DFT-r2SCAN gives Ga4 Zn1 in No. 69 an absorption cross section per unit volume of a small sphere in water from 400 to 700 nm of 2.6 μm²/μm³ and an absorption cross section per unit volume of a small sphere in water from 700 to 1350 nm of 0.56 μm²/μm³.
r²SCAN+rVV10 gives TiGeSe6 in C2/m an average volume per atom of 23.5 A^3/atom.
r²SCAN+rVV10 shifted to the HSE06 gap predicts that C10H18CdN4O8 in No. 12 has a n(0) of 1.68, an ion-clamped dielectric constant of 2.81, a refractive index n (λ = 589 nm) of 1.70, a long-wavelength birefringence of 0.255, an optical birefringence at 589 nm of 0.281 and a constringence of 36.
DFT-r2SCAN predicts that KZrVO5 in C2/c has a mean Bader charge on potassium atoms of 0.86 e, a mean Bader charge on zirconium atoms of 2.71 e, a mean Bader charge on vanadium atoms of 2.29 e and a mean Bader charge on oxygen atoms of -1.17 e.
r²SCAN+U gives Li1 Mo2 O6 Ta1 in No. 146 a hull distance of 55 meV/atom, a mass per unit volume of 6.66 g cm⁻³ and a ΔHf (incl. SOC) of -2.423 eV per atom.
DFT-r2SCAN predicts that Ag2 Pt1 Sr5 in No. 15 has an electronic density of states at the Fermi level N(EF) of 0.55 per eV per atom.
r²SCAN+rVV10 gives C2H2N4O2 in No. 14 an electron occupation of the 2p subshell per nitrogen atom of 3.0 and a centroid of the occupied N 2p PDOS (E_VBM = 0) of -4.45 eV.
DFT-r2SCAN predicts that KBO2 in R-3c has an energy offset between the first and second valence bands of 0.06 eV.